First-principles data

## K2VNbO6 [Pm, #6]
PBEsol results
calculated density: 3.821 g/cm3
⟨dNN⟩: 1.973 Å
unit-cell edge length a: 5.003 Å
cell length b: 3.697 Å
cell length c: 7.474 Å
β (conventional cell): 90.68 deg

## CsPbCl3 [I4/mcm], on the lattice of CsPbBr3
HSE06@PBE results
calculated minimum direct energy gap: 3.277 eV

## Zn3P2 (zinc phosphide) [Pn-3m, #224]
LDA results
remark: doubtful: it includes the strain energy of another functional's geometry
heat of formation: 0.0 eV atom⁻¹
observed: Zn3P2 (P42/nmc): formation enthalpy = -159 kJ/mol (298 K, relative to white phosphorus)

## Hf2ZrTiN4 [Cm]
PET-MAD-S 1.6 (machine-learned potential) results
GH: 135.4 GPa
E_Hill: 337.6 GPa
Poisson's ratio νH in the Hill approximation: 0.247
aggregate compressional wave velocity VP: 6.298 km/s
transverse elastic wave velocity in the polycrystal: 3.652 km/s
Debye temperature (elastic): 537.9 K

## LaLuTa2O8 [C2, #5], +2% biaxial strain in the (001) plane
PBE results
volume per atom: 13 A^3/atom

## HfZrO4 (HZO) [I4_1md, #109]
MACE-MPA-0 (machine-learned potential) results
remark: without LO-TO splitting
highest-frequency Γ mode without LO–TO splitting: 736 1/cm

## CoNiGeSi [P4mm, #99], +3% biaxial strain in the (100) plane
RPBE results
density of electronic states g(E) within roughly 0.2 eV on either side of the Fermi level: 0.513 states/eV per atom
mean Fermi speed: 3.239 10⁵ m/s

## WMoSeS2Te, sheet, -0.8% uniaxial strain along a shortest lattice vector
PBEsol results
calculated minimum direct energy gap: 1.659 eV